DFT results

At the r²SCAN+rVV10 level, Ag2CdSnS4 (I-42m) shows a compression modulus of 61 GPa.